## Ir2AuZn3 (P4/mmm)
rSCAN results
mean density of states in a window of roughly ±0.2 eV centred on EF: 0.246 states/eV per atom

## NiZn3 (#139), using the NiAu3 cell parameters
r²SCAN+rVV10 results
mean density of states in a window of roughly ±0.2 eV centred on EF: 0.406 states/eV per atom
average band velocity magnitude at EF: 7.762 10⁵ m/s
maximum local spin moment: 0.000 μB

## ScZrO (#129)
DFT-r2SCAN results
mean density of states in a window of roughly ±0.2 eV centred on EF: 0.664 states/eV per atom
intraband plasma frequency ωp (isotropic average): 3.669 eV
in-plane Drude plasma frequency: 3.602 eV
intraband plasma frequency ωp (E ∥ c): 3.800 eV
ρ × λ (directional average): 12.63 10⁻¹⁶ Ω m²
bulk resistivity × MFP, basal plane: 13.21 10⁻¹⁶ Ω m²

## Ni3In (Pm-3m), +2.4% uniaxial strain along [001]
HSE12 results
mean density of states in a window of roughly ±0.2 eV centred on EF: 0.315 states/eV per atom
spin polarization near EF: -18.93 %
maximum local spin moment: 0.660 μB
strain energy per atom: 0.875 meV/atom
axial stress under uniaxial loading (tensile positive): 0.985 GPa

## NiCu2 (I4/mmm)
optPBE-vdW results
mean density of states in a window of roughly ±0.2 eV centred on EF: 0.680 states/eV per atom
average band velocity magnitude at EF: 4.399 10⁵ m/s

## BaZn2Ge2 (#69)
DFT-HSE06 results
mean density of states in a window of roughly ±0.2 eV centred on EF: 0.163 states/eV per atom

## Ti3Sn (#221), -0.5% strain applied along the [111] axis
rSCAN results
mean density of states in a window of roughly ±0.2 eV centred on EF: 1.234 states/eV per atom

## α-FeSi2, (001)-plane biaxial strain: -0.8%
HISS results
mean density of states in a window of roughly ±0.2 eV centred on EF: 0.215 states/eV per atom
average band velocity magnitude at EF: 3.646 10⁵ m/s
strain energy per atom: 2.404 meV/atom
average in-plane stress (tensile positive): -4.176 GPa

## YScPd2Ga2 (#164)
DFT-HSE06 results
mean density of states in a window of roughly ±0.2 eV centred on EF: 0.426 states/eV per atom

## LuIr (#194), -1.2% strain applied along the [0001] axis
AM05 results
mean density of states in a window of roughly ±0.2 eV centred on EF: 0.960 states/eV per atom
average band velocity magnitude at EF: 3.967 10⁵ m/s
strain energy per atom: 0.800 meV/atom
axial stress under uniaxial loading (tensile positive): -1.470 GPa

## SrRhSn (#129), uniaxial [110] strain of +3%, laterally clamped
DFT-r2SCAN results
mean density of states in a window of roughly ±0.2 eV centred on EF: 0.841 states/eV per atom
strain energy per atom: 4.736 meV/atom
axial stress under uniaxial loading (tensile positive): 1.640 GPa

## ZrRhPdCu (#47), using the ZrRhPdAu cell parameters
r²SCAN+SOC results
mean density of states in a window of roughly ±0.2 eV centred on EF: 0.295 states/eV per atom
average band velocity magnitude at EF: 3.078 10⁵ m/s

## Heusler FeCo2Ge (Fm-3m)
optB88-vdW results
mean density of states in a window of roughly ±0.2 eV centred on EF: 1.354 states/eV per atom
average band velocity magnitude at EF: 1.814 10⁵ m/s
spin polarization near EF: -71.01 %
maximum local spin moment: 2.843 μB

## TaPt2S3Se3 (P3m1), -1.6% uniaxial strain along [1-100]
r²SCAN+D3(BJ) results
mean density of states in a window of roughly ±0.2 eV centred on EF: 0.233 states/eV per atom
strain energy per atom: 2.158 meV/atom
axial stress under uniaxial loading (tensile positive): -2.104 GPa

## ZrZn2 (#194)
LDA (VWN) results
mean density of states in a window of roughly ±0.2 eV centred on EF: 0.337 states/eV per atom

## Hf2MnN (#63)
DFT-PBEsol results
mean density of states in a window of roughly ±0.2 eV centred on EF: 0.686 states/eV per atom
spin polarization near EF: -5.02 %
shear modulus (VRH average): 88.33 GPa
Young's modulus E in the Hill approximation: 218.0 GPa
maximum local spin moment: 3.127 μB
Voigt-Reuss-Hill Poisson ratio ν_VRH: 0.234